First-principles data

| Formula | Symmetry | System | Method | Remark | Result |
|---|---|---|---|---|---|
| InGaZnO4 in a low-density amorphous state at 5.53 g/cm³ | - | O atom (bonded to 1 In, 1 Ga and 2 Zn; 2.95 Å from the defect) at an O vacancy holding two H (charge +2; as one H on metal and a hydroxyl; the missing O was bonded to 4 In; nearest metals In at 2.3 Å, In at 2.3 Å, In at 2.3 Å, In at 2.6 Å and Ga at 3.6 Å) | LAK on r²SCAN geometries | such values missed their lab check; a learned potential made the glass | ¹⁷O quadrupole coupling C_Q (eQV_zz/h) 3.65 MHz |
| transition state of the gas-phase reaction Hf(CH3O)(MeCp)2(CH3) + C6H5OH → Hf(OC6H5)(CH3O)(MeCp)2 + CH4 | - | singlet path; second reactant: a molecular model of a phenolic hydroxyl; surface modeled: an oxidised carbon mask, or a resist | ωB97X-D3(BJ) | - | H···C separation in the nascent bond 1.45 Å; Mayer bond order of the forming H-C bond 0.42 |
| substitutional Ni at the Sc site 2.6 Å below the Al/Sc-terminated Al3Sc(111) surface | - | - | RPBE on rescaled rev-vdW-DF2 geometries | the same calculation in rev-vdW-DF2 missed its lab check on pure metals | substitutional defect formation energy E_f (μ_Ni from ferromagnetic bulk Ni, μ_Sc from bulk Sc) 1.34 eV; solute segregation energy (zero at the corresponding site 4.9 Å deep, negative where this site is more stable) -0.41 eV |
| the gas-phase reaction WHCl3 → WCl2 + HCl | - | - | CCSD(T)//PBE0-D3(BJ) | not checked against measurements; a ground state's spin is unsure | molar enthalpy of reaction, Δ_rH_m, at 298 K 268.6 kJ/mol |
| Al2 Pt3 Sr1 | P6/mmm | (10-11) single crystal, transport along [-12-10], fully diffuse surface scattering (p = 0) | PBEsol + a Boltzmann size-effect model | not checked against measurements; its bulk resistivity comes from a calculation that missed its lab check; the lattice has imaginary phonons at 295 K in one or more functionals | film resistivity ρ at t = 5 nm, T = 295 K 55.9 μΩ-cm; film resistivity ρ at t = 10 nm, T = 295 K 42.7 μΩ-cm; film resistivity ρ at t = 20 nm, T = 295 K 34.9 μΩ-cm |
| tetragonal Hf0.75Zr0.25O2 (P42/nmc) whose O sites are 1.56% vacant, uncompensated | - | fully relaxed, single Hf24Zr8O63 SQS | PBEsol | the same calculation in r2SCAN+rVV10 missed its lab check | energy relative to the polar orthorhombic Pca2_1 phase 60.7 meV per formula unit |
| GeFI3⁻(g) → GeI3⁻(g) + F(g) | - | - | ωB97M-V//ωB97X-D3(BJ) | not checked against measurements | ΔE of dissociation at 0 K 3.50 eV |
| diamond cubic Si | - | hafnium at a substitutional site, neutral, Hf relaxed off-center, defect concentration 1 × 10²⁰ cm⁻³ | HSE06 (partly with r²SCAN force constants) + T-matrix and Boltzmann transport | the same calculation in r2SCAN missed its lab check; from a small supercell, whose images affect the defect strongly | lattice thermal conductivity at 300 K with defect scattering from the mass difference only 64.2 W m⁻¹ K⁻¹; phonon thermal conductivity at 300 K with defect-induced force-constant changes but no mass difference 73.6 W m⁻¹ K⁻¹ |
| TaN(001)/m-HfO2(001)/TaN(001) MIM structure | - | model's 17 Ta atoms bonded to five N and one O in the electrode in a stack | PBEsol on r²SCAN geometries | atoms' shifts narrowly missed their lab check; one small model of the interface; the stack has a lower, rebuilt form | mean initial-state Ta 4f binding energy shift relative to the electrode-interior average 0.25 eV; lowest Ta 4f binding energy shift without final-state screening, with zero at the mean line in the electrode interior -0.14 eV; highest Ta 4f binding energy shift in the initial-state approximation, relative to the average binding energy in the electrode interior 0.58 eV |
| H⁺ bonded to N at the 180° (10-10) domain wall in wurtzite AlN | - | inversion domain boundary of zigzag IDB* type, charge state +1, wall area per defect 185 Å², wall advancing as a flat plane | r²SCAN on r²SCAN+rVV10 geometries | not checked against measurements; the path didn't fully converge; uncorrected for its images' field, which can attract the wall | domain-wall step barrier through the defect, easier direction 5.042 eV; energy barrier for the domain wall to step through the defect in the harder direction 5.788 eV; overall energy barrier for the domain wall to pass the defect, easier direction 6.549 eV; ΔE_barrier for the DW to pass the defect, overall, harder direction 6.656 eV |
| C dangling bond (three Si back bonds) near the interface of SiO2 with the polar faces of 4H-SiC | - | 0.8 Å into the 4H-SiC from interface 2, the C face, (000-1), of 4H-SiC against SiO2, total charge 0, reaction: C• + HF → C-F + H | r2SCAN | one path at one site in one model; only H's modes are counted; not checked against measurements | zero-point vibrational energy (ZPVE) correction to the forward barrier height, with H -0.231 eV; ZPE correction to Ea,fwd with D in place of H -0.163 eV; ZPVE correction to the reverse reaction barrier with H 0.019 eV; change in reverse barrier height due to zero-point energy, D case 0.013 eV; ZPE correction to the reaction energy (H) -0.250 eV; zero-point energy correction to the reaction energy, with deuterium -0.177 eV |
| amorphous In-Ga-Zn oxide (In:Ga:Zn = 2:1:3) | - | O atom (neighbours Zn at 1.99 Å (which has 4 O), In at 2.17 Å (5 O), In at 2.17 Å (6 O), In at 2.22 Å (4 O); 2.69 Å from the defect) at an O vacancy holding one H (charge 0; as H on metal; the missing O was bonded to 3 In and 1 Zn; nearest metals In at 2.0 Å, In at 2.1 Å, Zn at 2.4 Å, Zn at 3.2 Å and Zn at 3.2 Å) | HSE06 on r²SCAN geometries | a learned potential made the glass; it may ionize in a larger cell; this form is never the stable one in HSE06 | s-like net spin within the atom's PAW radius 0.012 electrons; p-projected spin density integrated over the atomic PAW sphere 0.060 electrons |
| gaseous AsH2(OEt)⁺ | - | doublet, cation of: ethoxyarsine | ωB97X-D3(BJ) | - | As Hirshfeld charge 0.62 e; Hirshfeld charge q per single-atom H ligand on the central As 0.08 e; net Hirshfeld charge on the ethoxide ligand 0.20 e; Hirshfeld ρs(As) 0.57; Hirshfeld atomic spin population of each lone hydrogen atom on the central arsenic 0.07; spin population on the ethoxido ligand from Hirshfeld analysis 0.30 |
| amorphous In-Ga-Zn oxide (In:Ga:Zn = 1:4:1) | - | Ga atom (bonded to 4 O; 3.35 Å from the defect) at interstitial H (charge +1; as a hydroxyl; nearest metals Ga at 2.5 Å, Zn at 2.5 Å, In at 3.0 Å, Ga at 3.4 Å and In at 3.4 Å) | LAK on r²SCAN geometries | such values missed their lab check; a learned potential made the glass | quadrupole interaction constant C_Q of the ⁷¹Ga nucleus 19.6 MHz |
| XeF2 on the TiN(111) surface passivated by 1 ML of oxygen in the next nitrogen lattice sites, a third of it O-H groups and the rest bare O | - | coverage 1.08 per nm², reacted: split into Xe (unbound) and 2 × F (on Ti), 2 Xe-F bonds opened | rev-vdW-DF2 | an idealized termination | shortest bond from adsorbate F to surface Ti 1.81 Å |
| a-In–Ga–Zn–O with cation ratio In:Ga:Zn = 5:1:6 | - | Zn atom (bonded to 4 O; to 5 O without the defect; 3.66 Å from the defect) at an O vacancy holding two H (charge +2; as one H on metal and a hydroxyl; the missing O was bonded to 1 In and 3 Zn; nearest metals Zn at 1.8 Å, In at 2.0 Å, Zn at 2.4 Å, Zn at 2.4 Å and In at 3.6 Å) | LAK on r²SCAN geometries | such values missed their lab check; a learned potential made the glass; includes a lasting rearrangement of the glass | C_Q(⁶⁷Zn) -18.0 MHz |